Simulation summary

compound; symmetry; case; theory; remark; net magnetization [μB per atom]
Sc₆CoIr₃Sn₂ intermetallic; I4mm; -; DFT (PBEsol); -; 0.03
sodium manganese tin sulfide Na₂MnSnS₄; I4̄; +3% biaxial strain in the (001) plane, other dimensions held; PBE0; -; 0.00
rubidium iron fluoride RbFeF₆; R3̄m; -; vdW-DF2; -; 0.38
FeIr₇ intermetallic; Fm3̄m; at 15 GPa; BEEF-vdW; not the ground state; 0.48
Rb2MnCl4; I4/mmm; -; LMBJ; -; 0.00
Nd2AuZnSi2; P-6m2; at 2 GPa; DFT (r2SCAN); -; 1.22
MnRuNiAl intermetallic; F4̄3m; +2.25% uniaxial strain along [001]; hybrid DFT (HSE06); -; 1.14
Rb2VF4; I4/mmm; -; WC; -; 0.00
CrAl; Pm-3m; -; DFT (LDA); not the ground state; 1.26
B2 MnNi; -; +3% uniaxial strain along [001]; LAK; -; 2.44
Ta6VCr2Co3; Immm; -; DFT (PBEsol); -; 0.19
calcium cadmium copper oxide Ca₄CdCuO₆; C2/m; -; WC; doubtful: the run may have ended in a false, metastable or unconverged electronic or spin state; 0.00